{"formula": "C₁₆H₁₂N₂O₈PtS₄", "sg": "P1̄", "case": "under 6 GPa", "xc": "HSE06+D3(BJ)", "remark": "doubtful: the cell isn't fully relaxed", "min. optical phonon freq. at Γ (imag. as negative) [cm⁻¹]": 76.96}
{"formula": "ZrIr3B", "sg": "Pm-3m", "xc": "PBEsol", "min. optical phonon freq. at Γ (imag. as negative) [cm⁻¹]": 72.71, "R at 589 nm [%]": 41.71, "real part of the complex refractive index at 589 nm": 4.352, "extinction coefficient at 589 nm": 1.103, "real part of the complex refractive index at 193 nm": 1.549, "extinction coefficient at 193 nm": 2.015}
{"formula": "LaY₂RhPd₂Sn₃", "sg": "Amm2", "xc": "MACE-MPA-0 (machine-learned potential)", "min. optical phonon freq. at Γ (imag. as negative) [cm⁻¹]": 80.46}
{"formula": "W2RuPt9", "sg": "P4/mmm", "xc": "HSE06", "min. optical phonon freq. at Γ (imag. as negative) [cm⁻¹]": 60.58}
{"formula": "Zr2FeNi9", "sg": "P4/mmm", "xc": "EAM (force field)", "min. optical phonon freq. at Γ (imag. as negative) [cm⁻¹]": 85.02}
{"formula": "Mn6C", "sg": "P-31m", "xc": "r2SCAN", "min. optical phonon freq. at Γ (imag. as negative) [cm⁻¹]": 179.4}
{"formula": "Co₂Ru₂GeSi", "sg": "P4mm", "xc": "SevenNet-l3i5 (machine-learned potential)", "min. optical phonon freq. at Γ (imag. as negative) [cm⁻¹]": 95.08}
{"formula": "ZrAgGa", "sg": "P-62m", "xc": "PET-MAD-S 1.6 (machine-learned potential)", "min. optical phonon freq. at Γ (imag. as negative) [cm⁻¹]": 63.49}
{"formula": "Nb₃C", "sg": "Cmcm", "xc": "PET-OMat-S (machine-learned potential)", "min. optical phonon freq. at Γ (imag. as negative) [cm⁻¹]": 118.5}
{"formula": "Ge6S3Se2Te", "sg": "Cm", "xc": "PET-OMAD-S (machine-learned potential)", "min. optical phonon freq. at Γ (imag. as negative) [cm⁻¹]": 46.92}
{"formula": "NbReSe₄", "sg": "Pm", "xc": "rVV10", "min. optical phonon freq. at Γ (imag. as negative) [cm⁻¹]": 100.5}
{"formula": "InAl6BN8", "sg": "P3m1", "xc": "PBEsol", "min. optical phonon freq. at Γ (imag. as negative) [cm⁻¹]": 62.75, "average high-frequency dielectric constant": 5.137, "long-wavelength refractive index n_∞ averaged over polarisation directions": 2.267}
{"formula": "La₄RhLi₂In", "sg": "R3̄m", "xc": "MACE-MPA-0 (machine-learned potential)", "min. optical phonon freq. at Γ (imag. as negative) [cm⁻¹]": 34.18}
{"formula": "C₂₂H₁₂N₂O₂S", "sg": "P1̄", "case": "under 1 GPa", "xc": "rVV10", "min. optical phonon freq. at Γ (imag. as negative) [cm⁻¹]": 40.85}
{"formula": "HgMoIr₂", "sg": "P4/mmm", "xc": "PBEsol", "min. optical phonon freq. at Γ (imag. as negative) [cm⁻¹]": 69.45}
{"formula": "Ca₄Al₄P₄CN₃", "sg": "I4mm", "xc": "SevenNet-l3i5 (machine-learned potential)", "min. optical phonon freq. at Γ (imag. as negative) [cm⁻¹]": -110.8}
{"formula": "Cd₂Hg₂S₃Te", "sg": "Pmmm", "xc": "SevenNet-l3i5 (machine-learned potential)", "min. optical phonon freq. at Γ (imag. as negative) [cm⁻¹]": -72.07}
{"formula": "Sr₂CoBiO₆", "sg": "I4/m", "xc": "PBEsol", "min. optical phonon freq. at Γ (imag. as negative) [cm⁻¹]": -61.97}
{"formula": "MoCo₄Pt", "sg": "F4̄3m", "xc": "MACE-MPA-0 (machine-learned potential)", "min. optical phonon freq. at Γ (imag. as negative) [cm⁻¹]": 41.18}
{"formula": "NbTeSe", "sg": "P3̄m1", "xc": "rVV10", "min. optical phonon freq. at Γ (imag. as negative) [cm⁻¹]": 15.69}
{"formula": "ScNbO₄", "sg": "C2/c", "xc": "SevenNet-0 (machine-learned potential)", "min. optical phonon freq. at Γ (imag. as negative) [cm⁻¹]": 99.09}
{"formula": "Hf3VFe4", "sg": "P4/mmm", "xc": "SevenNet-l3i5 (machine-learned potential)", "min. optical phonon freq. at Γ (imag. as negative) [cm⁻¹]": 38.80}
{"formula": "Sn₂BAs", "sg": "Cmcm", "xc": "PET-OMAD-S (machine-learned potential)", "min. optical phonon freq. at Γ (imag. as negative) [cm⁻¹]": 15.08}
{"formula": "InAl₃AsPSb₂", "sg": "I2₁2₁2₁", "xc": "MACE-MPA-0 (machine-learned potential)", "min. optical phonon freq. at Γ (imag. as negative) [cm⁻¹]": 58.50}